First-principles data

Crystal  Space group  Functional  Result
BaZnOTe  P6_3mc, No. 186  PBEsol, with HSE06's band energies  weighted electron mobility, the mobility times the density-of-states mass to the power 3/2 22 cm²/(V s); weighted hole mobility, the mobility times the density-of-states mass to the power 3/2 24 cm²/(V s); hole mobility in the basal plane, where the crystal is tetragonal, trigonal or hexagonal 69 cm²/(V s); electron mobility along c, where the crystal is tetragonal, trigonal or hexagonal 99 cm²/(V s); ambipolar mobility 75.8 cm²/(V s)
Li2BaSnTe4  I-42m  PBEsol, with HSE06's band energies  weighted electron mobility, the mobility times the density-of-states mass to the power 3/2 23 cm²/(V s); electron mobility along c, where the crystal is tetragonal, trigonal or hexagonal 130 cm²/(V s)
ordered Mg0.5Cd0.5Te  P-4m2, No. 115  PBEsol, with HSE06's band energies  weighted electron mobility, the mobility times the density-of-states mass to the power 3/2 34 cm²/(V s); electron mobility along c, where the crystal is tetragonal, trigonal or hexagonal 540 cm²/(V s)
Zn3BeO4  I-42m, No. 121  PBEsol, with HSE06's band energies  weighted electron mobility, the mobility times the density-of-states mass to the power 3/2 42 cm²/(V s); electron mobility along c, where the crystal is tetragonal, trigonal or hexagonal 240 cm²/(V s)
MgGa2SnN4  I-42m  PBEsol, with HSE06's band energies  weighted electron mobility, the mobility times the density-of-states mass to the power 3/2 140 cm²/(V s); electron mobility along c 1700 cm²/(V s)
BaZnO2  P3121  PBEsol, with HSE06's band energies  weighted electron mobility, the mobility times the density-of-states mass to the power 3/2 16 cm²/(V s); weighted hole mobility, the mobility times the density-of-states mass to the power 3/2 19 cm²/(V s); hole mobility in the basal plane, where the crystal is tetragonal, trigonal or hexagonal 2 cm²/(V s); electron mobility along c, where the crystal is tetragonal, trigonal or hexagonal 72 cm²/(V s); ambipolar mobility 3.5 cm²/(V s)
Zn4O3Se  I-42m  PBEsol, with HSE06's band energies  weighted electron mobility, the mobility times the density-of-states mass to the power 3/2 51 cm²/(V s); electron mobility along c 670 cm²/(V s)